DFT results

r2SCAN meta-GGA predicts that orthorhombic Pca2₁ ZrO<sub>2</sub> ((001) film at -2% biaxial strain) (remark: not checked against measurements) has a direction-averaged clamped-strain static permittivity of 24.0, a κ along the surface normal of the film (static, fixed strain) of 26.4, an orientationally averaged ε<sub>∞</sub> of 5.05, a clamped static relative permittivity along a (long axis) of 20.6, a static dielectric tensor component ε<sub>22</sub> at constant strain of 25.0 and a static relative permittivity ε<sub>r</sub> along the polar c-axis at constant strain of 26.4.

r2SCAN+rVV10 predicts that the monoclinic P21/c phase of HfO<sub>2</sub> with 12.5% of its cations replaced by cerium atoms grouped on neighbouring sites (stress-free, Hf28Ce4O64 cell) has a direction-averaged clamped-strain static permittivity of 19.3, a lowest principal clamped static permittivity ε^S of 16.3, an intermediate principal static dielectric constant at constant strain of 19.8 and a maximum principal static dielectric constant, strain-clamped of 21.8.

DFT (PBEsol) gives monoclinic Hf<sub>0.5</sub>Zr<sub>0.5</sub>O<sub>2</sub>, space group P21/c, with Te substituted on 6.25% of the cation sublattice (stress-free, one quasi-random Hf15Zr15Te2O64 cell) a direction-averaged clamped-strain static permittivity of 20.7, a lowest principal clamped static permittivity ε^S of 17.5, an intermediate principal static dielectric constant at constant strain of 21.9 and a maximum principal static dielectric constant, strain-clamped of 22.8.

DFT-LDA predicts that the rutile modification of TiO<sub>2</sub> ((001) film at -0.5% biaxial strain, space group P42/mnm, the ideal rutile cell's axes a ≤ b, single domain at 0 K and fixed strain) (remark: the same calculation in r2SCAN+rVV10 missed its lab check; functionals disagree over twofold along one direction; undoped rutile TiO2 comes out much too soft) has a mean static dielectric constant ε<sub>0</sub> of 213, a static out-of-plane permittivity of 290, an a-axis static dielectric constant of 175, a static permittivity in the b direction of 175 and a static dielectric tensor component ε<sub>cc</sub> of 290.

r2SCAN+rVV10 predicts that tetragonal (P42/nmc) ZrO2 with Y on 6.25% of the cation sites and compensating vacancies on 1.56% of the O sites (clamped to the polar phase's (001) plane at +2% biaxial strain, in its own lowest orientation, one quasi-random Zr30Y2O63 cell) (remark: this method missed its lab check; the tetragonal cell is distorted, and is tetragonal only on average) has a direction-averaged clamped-strain static permittivity of 38.7, a static ε^S<sub>33</sub> in the film frame, with the fourfold axis in the film plane of 34.8, a lowest principal clamped static permittivity ε^S of 18.5, an intermediate principal static dielectric constant at constant strain of 32.0 and a maximum principal static dielectric constant, strain-clamped of 65.5.

DFT (PBEsol) gives monoclinic (P21/c) ZrO2 with Se on 6.25% of the anion sites (stress-free, Zr32O60Se4 cell) a direction-averaged clamped-strain static permittivity of 24.7, a lowest principal clamped static permittivity ε^S of 19.6, an intermediate principal static dielectric constant at constant strain of 26.9 and a maximum principal static dielectric constant, strain-clamped of 27.4.

r2SCAN+rVV10 with PBEsol's Born charges and ε∞ gives the Ca<sub>3</sub>Hf<sub>2</sub>O<sub>7</sub> member of the Ruddlesden-Popper homologous series ((001) film at -2% biaxial strain, space group Cmc21, the ideal Ruddlesden-Popper cell's axes a ≤ b, single domain at 0 K and fixed strain) (remark: not checked against measurements) a mean static dielectric constant ε<sub>0</sub> of 21.3, a static out-of-plane permittivity of 22.2, an a-axis static dielectric constant of 20.9, a static permittivity in the b direction of 20.9 and a static dielectric tensor component ε<sub>cc</sub> of 22.2.

r2SCAN meta-GGA gives dual cation-doped m-HfO<sub>2</sub> (P21/c) with Gd on 3.12% and Sc on 3.12% of cation sites and charge-compensating vacancies on 1.56% of O sites (stress-free, one quasi-random Hf30GdScO63 cell) a direction-averaged clamped-strain static permittivity of 17.5, a lowest principal clamped static permittivity ε^S of 14.7, an intermediate principal static dielectric constant at constant strain of 18.2 and a maximum principal static dielectric constant, strain-clamped of 19.6.

r2SCAN meta-GGA gives tetragonal P42/nmc Hf<sub>0.5</sub>Zr<sub>0.5</sub>O<sub>2</sub> with Sr substituting 3.12% of the cation sites and charge-compensating vacancies on 1.56% of the O sites (clamped to the polar phase's (001) plane at -2% biaxial strain, in its own lowest orientation, one quasi-random Zr16Hf15SrO63 cell) (remark: the same calculation in r2SCAN+rVV10 missed its lab check; the tetragonal cell is distorted, and is tetragonal only on average; linear only in small fields) a direction-averaged clamped-strain static permittivity of 33.6, an out-of-plane static dielectric constant at fixed strain, with the fourfold axis along the film normal of 21.6, a lowest principal clamped static permittivity ε^S of 21.6, an intermediate principal static dielectric constant at constant strain of 37.5 and a maximum principal static dielectric constant, strain-clamped of 41.8.

DFT (PBEsol) gives anatase TiO<sub>2</sub>:Sc,Mo (2 Sc and 1 Mo at Ti sites, 16-formula-unit cell) (lowest arrangement found, stress-free, space group P-4m2, the ideal anatase cell's axes a ≤ b, single domain at 0 K and fixed strain) (remark: the same calculation in r2SCAN+rVV10 missed its lab check; a very soft mode makes the permittivity uncertain along one axis; functionals disagree over twofold along one direction; the soft mode is very sensitive to the pseudopotentials) a mean static dielectric constant ε<sub>0</sub> of 162, an a-axis static dielectric constant of 230, a static permittivity in the b direction of 230 and a static dielectric tensor component ε<sub>cc</sub> of 25.6.

r2SCAN+rVV10 gives HfO<sub>2</sub> with the monoclinic P21/c structure, Mg acceptors on 3.12% of the cation sublattice, O-site vacancies (1.56%) providing charge compensation (clamped to the polar phase's (001) plane at -1% biaxial strain, in its own lowest orientation, one quasi-random Hf31MgO63 cell) (remark: not checked against measurements) a direction-averaged clamped-strain static permittivity of 16.5, a static permittivity normal to the film at fixed strain, with its long axis along the film's normal and its twofold axis in the film's plane of 14.3, an orientationally averaged ε<sub>∞</sub> of 4.54, a lowest principal clamped static permittivity ε^S of 13.9, an intermediate principal static dielectric constant at constant strain of 17.5 and a maximum principal static dielectric constant, strain-clamped of 18.2.

HSE06 hybrid DFT gives tetragonal (P42/nmc) ZrO2 with Sn on 6.25% of the cation sites and uncompensated vacancies on 1.56% of the O sites (stress-free, one quasi-random Zr30Sn2O63 cell) (remark: the same calculation in r2SCAN+rVV10 missed its lab check; the tetragonal cell is distorted, and is tetragonal only on average) a direction-averaged clamped-strain static permittivity of 38.0, a lowest principal clamped static permittivity ε^S of 19.3, an intermediate principal static dielectric constant at constant strain of 43.5 and a maximum principal static dielectric constant, strain-clamped of 51.2.

DFT-LDA gives indium- and fluorine-doped TiO<sub>2</sub> anatase (2 In in place of titanium and 2 F in place of oxygen in 8 formula units) (lowest arrangement found, stress-free, space group P-421m, the ideal anatase cell's axes a ≤ b, single domain at 0 K and fixed strain) (remark: the same calculation in r2SCAN+rVV10 missed its lab check) a mean static dielectric constant ε<sub>0</sub> of 34.5, an a-axis static dielectric constant of 40.5, a static permittivity in the b direction of 40.5 and a static dielectric tensor component ε<sub>cc</sub> of 22.5.

DFT (PBEsol) predicts that polar orthorhombic (Pca21) HfO2 with N on 3.12% of the anion sites and compensating vacancies on 1.56% of the O sites (stress-free, Hf32O61N2 cell) has a direction-averaged clamped-strain static permittivity of 22.1, a clamped static relative permittivity along a (long axis) of 20.0, a static dielectric tensor component ε<sub>22</sub> at constant strain of 23.7 and a static relative permittivity ε<sub>r</sub> along the polar c-axis at constant strain of 22.6.

r2SCAN+rVV10 predicts that P21/c monoclinic Hf<sub>0.5</sub>Zr<sub>0.5</sub>O<sub>2</sub> with cation-site La (3.12%) and anion-site F (1.56%) (stress-free, one quasi-random Zr16Hf15LaO63F cell) has a direction-averaged clamped-strain static permittivity of 18.8, a lowest principal clamped static permittivity ε^S of 15.4, an intermediate principal static dielectric constant at constant strain of 19.8 and a maximum principal static dielectric constant, strain-clamped of 21.3.

r2SCAN+rVV10 predicts that tetragonal (P42/nmc) HfO2 with La on 6.25% of the cation sites and compensating vacancies on 1.56% of the O sites (clamped to the polar phase's (111) plane at -1% biaxial strain, in its own lowest orientation, one quasi-random Hf30La2O63 cell) (remark: this method missed its lab check; the tetragonal cell is distorted, and is tetragonal only on average) has a direction-averaged clamped-strain static permittivity of 30.7, a static ε<sub>zz</sub> at fixed strain, z along the film normal and the fourfold axis at about 55° to z of 34.0, a lowest principal clamped static permittivity ε^S of 23.4, an intermediate principal static dielectric constant at constant strain of 29.9 and a maximum principal static dielectric constant, strain-clamped of 38.6.

DFT (PBEsol) gives Zr-doped BaTiO<sub>3</sub> perovskite (4 Zr replacing Ti per 8 f.u.) (one quasi-random cell, stress-free, space group Cc, pseudocubic axes a ≤ b ≤ c, single domain at 0 K and fixed strain) (remark: the same calculation in r2SCAN+rVV10 missed its lab check; the cell is polar, so this may be a frozen ferroelectric's response) a mean static dielectric constant ε<sub>0</sub> of 85.1, an a-axis static dielectric constant of 76.9, a static permittivity in the b direction of 89.2 and a static dielectric tensor component ε<sub>cc</sub> of 89.2.

DFT-LDA predicts that a rutile (001) TiO<sub>2</sub>/SiO<sub>2</sub> SL (5 and 1 cation planes in turn, stress-free, space group C2/m, the ideal rutile cell's axes a ≤ b, single domain at 0 K and fixed strain) (remark: the same calculation in r2SCAN+rVV10 missed its lab check; undoped rutile TiO2 comes out much too soft) has a mean static dielectric constant ε<sub>0</sub> of 91.8, a cross-plane static dielectric constant κ of 115, an a-axis static dielectric constant of 80.3, a static permittivity in the b direction of 80.3 and a static dielectric tensor component ε<sub>cc</sub> of 115.

r2SCAN+rVV10 with PBEsol's Born charges and ε∞ predicts that perovskite SrTiO3 with 3 Ba for Sr in 4 formula units (lowest arrangement found, (110) film at 0% biaxial strain, space group Pm, pseudocubic axes a ≤ b, single domain at 0 K and fixed strain) (remark: this method missed its lab check; for one orientation of the dopants; the cell is polar, so this may be a frozen ferroelectric's response; omits the quantum motion that keeps real SrTiO3 non-polar) has a mean static dielectric constant ε<sub>0</sub> of 67.0, a static out-of-plane permittivity of 51.8, an a-axis static dielectric constant of 66.7, a static permittivity in the b direction of 66.7 and a static dielectric tensor component ε<sub>cc</sub> of 67.6.

HSE06 hybrid DFT gives monoclinic (P21/c) ZrO2 with Mn on 6.25% of the cation sites and compensating vacancies on 3.12% of the O sites (stress-free, one quasi-random Zr30Mn2O62 cell) a direction-averaged clamped-strain static permittivity of 19.0, a lowest principal clamped static permittivity ε^S of 16.4, an intermediate principal static dielectric constant at constant strain of 19.8 and a maximum principal static dielectric constant, strain-clamped of 20.8.

r2SCAN+rVV10 gives tetragonal P42/nmc HfO<sub>2</sub> with La substituting 12.5% of the cation sites and charge-compensating vacancies on 3.12% of the O sites (stress-free, one quasi-random Hf28La4O62 cell) (remark: this method missed its lab check; the tetragonal cell is distorted, and is tetragonal only on average; linear only in small fields; nearer to cubic than to tetragonal) a direction-averaged clamped-strain static permittivity of 33.7, a lowest principal clamped static permittivity ε^S of 27.8, an intermediate principal static dielectric constant at constant strain of 28.1 and a maximum principal static dielectric constant, strain-clamped of 45.1.

r2SCAN+rVV10 predicts that tetragonal P42/nmc HfO<sub>2</sub> with Ca substituting 3.12% of the cation sites and charge-compensating vacancies on 1.56% of the O sites (clamped to the polar phase's (111) plane at +3% biaxial strain, in its own lowest orientation, one quasi-random Hf31CaO63 cell) (remark: this method missed its lab check; the tetragonal cell is distorted, and is tetragonal only on average) has a direction-averaged clamped-strain static permittivity of 25.1, a static ε<sub>zz</sub> at fixed strain, z along the film normal and the fourfold axis at about 55° to z of 22.1, a lowest principal clamped static permittivity ε^S of 20.7, an intermediate principal static dielectric constant at constant strain of 24.7 and a maximum principal static dielectric constant, strain-clamped of 29.8.

DFT-LDA gives Be-doped rock-salt MgO (2 Be replacing Mg in 16 formula units) (one quasi-random cell, (111) film at +2% biaxial strain, space group P1, pseudocubic axes a ≤ b ≤ c, single domain at 0 K and fixed strain) (remark: the same calculation in r2SCAN+rVV10 missed its lab check; r2SCAN+rVV10 misses the rise in permittivity seen in real (Be,Mg)O films) a mean static dielectric constant ε<sub>0</sub> of 10.3, a static out-of-plane permittivity of 10.1, an a-axis static dielectric constant of 10.0, a static permittivity in the b direction of 10.1 and a static dielectric tensor component ε<sub>cc</sub> of 10.9.

r2SCAN+rVV10 gives the polar Pca2₁ phase of HfO<sub>2</sub> with 6.25 cat.% Y and compensating vacancies on 1.56% of O sites ((001) film at +3% biaxial strain, one quasi-random Hf30Y2O63 cell) (remark: not checked against measurements) a direction-averaged clamped-strain static permittivity of 25.3, a κ along the surface normal of the film (static, fixed strain) of 26.5, an orientationally averaged ε<sub>∞</sub> of 4.64, a clamped static relative permittivity along a (long axis) of 20.3, a static dielectric tensor component ε<sub>22</sub> at constant strain of 29.1 and a static relative permittivity ε<sub>r</sub> along the polar c-axis at constant strain of 26.5.

DFT (PBEsol) predicts that tetragonal HfO<sub>2</sub> (P42/nmc) whose cation sites are 12.5% La and 6.25% Ge and whose O sites are 3.12% vacant for charge compensation (stress-free, one quasi-random Hf26La4Ge2O62 cell) (remark: the same calculation in r2SCAN+rVV10 missed its lab check; the tetragonal cell is distorted, and is tetragonal only on average) has a direction-averaged clamped-strain static permittivity of 28.8, a lowest principal clamped static permittivity ε^S of 24.1, an intermediate principal static dielectric constant at constant strain of 27.1 and a maximum principal static dielectric constant, strain-clamped of 35.2.

DFT (PBEsol) gives polar orthorhombic (Pca21) HfO<sub>2</sub> with 75% Zr on the cation sites, the dopants filling adjacent cation planes in turn, normal to the b axis (stress-free, Zr24Hf8O64 cell) a direction-averaged clamped-strain static permittivity of 25.3, a clamped static relative permittivity along a (long axis) of 22.0, a static dielectric tensor component ε<sub>22</sub> at constant strain of 27.8 and a static relative permittivity ε<sub>r</sub> along the polar c-axis at constant strain of 26.0.

DFT (PBEsol) predicts that polar orthorhombic (Pca21) HfO2 with Sr on 3.12% of the cation sites and compensating vacancies on 1.56% of the O sites ((001) film at -3% biaxial strain, one quasi-random Hf31SrO63 cell) (remark: not checked against measurements) has a direction-averaged clamped-strain static permittivity of 20.4, a κ along the surface normal of the film (static, fixed strain) of 22.1, an orientationally averaged ε<sub>∞</sub> of 5.11, a clamped static relative permittivity along a (long axis) of 18.1, a static dielectric tensor component ε<sub>22</sub> at constant strain of 21.0 and a static relative permittivity ε<sub>r</sub> along the polar c-axis at constant strain of 22.1.

r2SCAN+rVV10 gives polar orthorhombic (Pca21) Hf<sub>0.5</sub>Zr<sub>0.5</sub>O<sub>2</sub> with Ge on 6.25% of the cation sites (stress-free, one quasi-random Hf15Zr15Ge2O64 cell) a direction-averaged clamped-strain static permittivity of 24.4, a clamped static relative permittivity along a (long axis) of 19.5, a static dielectric tensor component ε<sub>22</sub> at constant strain of 26.9 and a static relative permittivity ε<sub>r</sub> along the polar c-axis at constant strain of 26.7.

r2SCAN+rVV10 predicts that Ga/Ta co-doped tetragonal Hf<sub>0.5</sub>Zr<sub>0.5</sub>O<sub>2</sub> (P42/nmc) with 6.25% Ga and 6.25% Ta on the cation sites (stress-free, one quasi-random Hf14Zr14Ga2Ta2O64 cell) (remark: this method missed its lab check; the tetragonal cell is distorted, and is tetragonal only on average; the cell is held, and may deform if free; functionals disagree widely) has a direction-averaged clamped-strain static permittivity of 43.4, a lowest principal clamped static permittivity ε^S of 17.4, an intermediate principal static dielectric constant at constant strain of 53.1 and a maximum principal static dielectric constant, strain-clamped of 59.6.

r2SCAN+rVV10 with PBEsol's Born charges and ε∞ predicts that perovskite SrHfO<sub>3</sub>:Ga,F (1 Ga_Hf + 1 F_O per 8 f.u.) (lowest arrangement found, stress-free, space group P1, pseudocubic axes a ≤ b ≤ c, single domain at 0 K and fixed strain) (remark: this method missed its lab check) has a mean static dielectric constant ε<sub>0</sub> of 26.0, an a-axis static dielectric constant of 25.4, a static permittivity in the b direction of 25.0 and a static dielectric tensor component ε<sub>cc</sub> of 27.6.

DFT (PBEsol) gives CaHfO<sub>3</sub> perovskite ((001) film at +1% biaxial strain, space group P21/m, pseudocubic axes a ≤ b, single domain at 0 K and fixed strain) (remark: not checked against measurements) a mean static dielectric constant ε<sub>0</sub> of 35.3, a static out-of-plane permittivity of 24.5, an a-axis static dielectric constant of 29.7, a static permittivity in the b direction of 51.8 and a static dielectric tensor component ε<sub>cc</sub> of 24.5.

DFT (PBEsol) gives perovskite CaTiO<sub>3</sub>:Nb,N (1 Nb_Ti + 1 N_O per 8 f.u.) (lowest arrangement found, stress-free, space group P1, pseudocubic axes a ≤ b ≤ c, single domain at 0 K and fixed strain) (remark: the same calculation in r2SCAN+rVV10 missed its lab check; functionals disagree on how polar it is; the cell is polar, so this may be a frozen ferroelectric's response; r2SCAN+rVV10 overestimates undoped CaTiO3's permittivity) a mean static dielectric constant ε<sub>0</sub> of 150, an a-axis static dielectric constant of 196, a static permittivity in the b direction of 156 and a static dielectric tensor component ε<sub>cc</sub> of 97.3.